We ran r²SCAN on r²SCAN+rVV10 geometries on an I atom (bonded to Hf, and to 3 Ru of the surface; one of 2 alike) of intact adsorbed HfI4 on Ru(0001), with a quarter layer of O in hcp hollows (2×2) (coverage 0.99 per nm²) (remark: partly dissociated, with a bond stretched by over 18%; a bond of the surface opens) and found that its net Bader charge of the iodine atom in the ground state is -0.28 e, its Q_Bader of I (final state, incl. core-hole charge) is 0.02 e, its gain in QTAIM electron population of the adsorbate due to the core hole (exaggerates the charge transfer) is 0.78 and its spread of initial-state I 3d5/2 binding-energy shifts over like sites (maximum minus minimum) is 0.08 eV. When an I atom (in HfI3; bonded to Hf; accepting 2 H bonds from O; one of 3 alike) of the adsorbed product of the step O-H* + HfI4 → O-HfI3* + HI on hydroxyl-terminated α-Al₂O₃(0001) at a bridging OH coverage of 15.3 nm⁻² (surface coverage 0.73 nm⁻²) is calculated with r²SCAN on r²SCAN+rVV10 geometries (remark: the product may have lower forms), the net Bader charge of the iodine atom in the ground state is -0.65 e, the Q_Bader of I (final state, incl. core-hole charge) is 0.07 e, the gain in QTAIM electron population of the adsorbate due to the core hole (exaggerates the charge transfer) is 0.19 and the spread of initial-state I 3d5/2 binding-energy shifts over like sites (maximum minus minimum) is 0.16 eV. When an I atom (in HfI3; bonded to Hf, and to Ir of the surface; one of 3 alike) of reacted HfI4 (split into HfI3 (on Ir) and I (on Ir)) on bare Ir(111) (coverage 0.98 per nm²) is calculated with r²SCAN on r²SCAN+rVV10 geometries (remark: other products may be lower), the net Bader charge of the iodine atom in the ground state is -0.36 e, the Q_Bader of I (final state, incl. core-hole charge) is 0.03 e and the gain in QTAIM electron population of the adsorbate due to the core hole (exaggerates the charge transfer) is 0.76. When an I atom (bonded to C, and to Hf of the surface) of intact adsorbed EtI on amorphous HfO2 with 6.7 OH per nm² (coverage 0.84 per nm²) is calculated with r²SCAN on r²SCAN+rVV10 geometries (remark: one small patch, and a learned potential made the glass), the net Bader charge of the iodine atom in the ground state is -0.06 e, the Q_Bader of I (final state, incl. core-hole charge) is 0.42 e and the gain in QTAIM electron population of the adsorbate due to the core hole (exaggerates the charge transfer) is 0.12. When an I atom (in HfI2; bonded to Hf; one of 2 alike) of the adsorbed product of the step O-H* + O-HfI3* → (O)2HfI2* + HI (earlier: HfI4 binds at O-H and loses I as HI) on a-SiO₂ (4.1 OH/nm²) (surface coverage 0.69 nm⁻²) is calculated with r²SCAN on r²SCAN+rVV10 geometries (remark: one small patch, and a learned potential made the glass; the surface is metastable, as it has a lower form; the product may have lower forms), the net Bader charge of the iodine atom in the ground state is -0.54 e, the Q_Bader of I (final state, incl. core-hole charge) is 0.17 e, the gain in QTAIM electron population of the adsorbate due to the core hole (exaggerates the charge transfer) is 0.16 and the spread of initial-state I 3d5/2 binding-energy shifts over like sites (maximum minus minimum) is 0.15 eV. When an I atom (bonded to 2 Ru of the surface) of reacted HI (split into I (on Ru) and H (on Ru)) on bare RuAl(110) (coverage 1.00 per nm²) is calculated with r²SCAN on r²SCAN+rVV10 geometries (remark: other products may be lower), the net Bader charge of the iodine atom in the ground state is -0.29 e, the Q_Bader of I (final state, incl. core-hole charge) is 0.01 e and the gain in QTAIM electron population of the adsorbate due to the core hole (exaggerates the charge transfer) is 0.71. We ran r²SCAN on r²SCAN+rVV10 geometries on an I atom (bonded to Si; accepting an H bond from O) of intact adsorbed SiH2I2 on amorphous InGaZnO4 with 6.9 OH per nm² (coverage 0.86 per nm²) (remark: one small patch, and a learned potential made the glass; the surface is metastable, as it has a lower form; at best metastable, as a reacted form is lower) and found that its net Bader charge of the iodine atom in the ground state is -0.55 e, its Q_Bader of I (final state, incl. core-hole charge) is 0.12 e and its gain in QTAIM electron population of the adsorbate due to the core hole (exaggerates the charge transfer) is 0.15. We ran r²SCAN on r²SCAN+rVV10 geometries on an I atom (bonded to Si) of intact adsorbed SiH2I2 on Mo(110), with half a layer of O in threefold hollows (2×1) (coverage 0.89 per nm²) (remark: at best metastable, as a reacted form is lower) and found that its net Bader charge of the iodine atom in the ground state is -0.50 e, its Q_Bader of I (final state, incl. core-hole charge) is 0.01 e and its gain in QTAIM electron population of the adsorbate due to the core hole (exaggerates the charge transfer) is 0.63. When an I atom (in H2ISi; bonded to Si, and to Zr of the surface) of reacted SiH2I2 (split into H2ISi (on O and Zr) and I (on Zr)) on bare m-ZrO₂(-111) surface (surface coverage 0.75 nm⁻²) is calculated with r²SCAN on r²SCAN+rVV10 geometries (remark: other products may be lower), the net Bader charge of the iodine atom in the ground state is -0.57 e, the Q_Bader of I (final state, incl. core-hole charge) is 0.10 e and the gain in QTAIM electron population of the adsorbate due to the core hole (exaggerates the charge transfer) is 0.18. When an I atom (bonded to 3 Cu of the surface; one of 3 alike) of reacted SiI4 (split into ISi (on Cu) and 3 × I (on Cu)) on clean (111) surface of copper (surface coverage 1.14 nm⁻²) is calculated with r²SCAN on r²SCAN+rVV10 geometries (remark: other products may be lower), the net Bader charge of the iodine atom in the ground state is -0.30 e, the Q_Bader of I (final state, incl. core-hole charge) is 0.07 e and the gain in QTAIM electron population of the adsorbate due to the core hole (exaggerates the charge transfer) is 0.76.